When Ac2ZnO4 in P4/nmm is calculated with r2SCAN, averaged at 300 K, the mean hole mass is 0.80 mₑ.
We ran DFT (r2SCAN) on BaAg2S2 in P-3m1 and found that its density is 5.74 g/cm³, its energy above competing phases is 20 meV/atom and its cohesive energy is 3.78 eV/atom.
When PtH in P63/mmc is calculated with DFT (r2SCAN), the net moment is 0.0 μB per atom.
We ran r2SCAN+rVV10 on KNbB2O6 in Cc and found that its energy of formation is -2.7 eV per atom.